First-principles data

1. amorphous Si3N4 with 4.3 NH2 and 4.3 NH per nm², surface N atom (bonded to 2 H and Si, and to Al of the adsorbate; 0.9 Å below the adsorbate-free surface's top heavy atom) beside intact adsorbed AlMe2(OiPr), coverage 0.86 per nm²: r2SCAN+rVV10 (remark: one small patch, and a learned potential made the glass; the surface is metastable, as it has a lower form) internuclear distance of the nitrogen-hydrogen bond 1.02 Å, internuclear distance of the nitrogen-silicon bond 1.82 Å, nitrogen–aluminum bond distance to the adsorbate 2.02 Å